Simulation summary

LiBr2 (P-1) was studied in mTASK, where its calculated band gap equals 2.93 eV.